Calculated properties

compound  symmetry  case  method  remark  result
Mn2HfTiO6  R3  Zr substituting for Hf, 1 in 4  DFT (LDA)  -  total spin moment ms of the cell 0.005 μB; largest local spin magnetic moment μ_spin 4.029 μB
W2MoSi6  C222  -  DFT (PBEsol)  -  formation energy from the elements -0.44 eV per atom
hexagonal GaAl₂N₃ (gallium aluminum nitride)  P6₃mc  C on the N site (next to 1 Al and 3 Ga), 16.7% C-doped  DFT (PBE)  -  a-axis length 3.153 Å; c-axis length 15.68 Å; mean dopant–neighbour distance over the 4 closest atoms 2.024 Å; lattice volume change on a per-atom basis 1.938 %
TaSe2  -  neutral Se vacancy in a sheet, 36-atom cell  DFT (PBE)  doubtful  workfunction 4.84 eV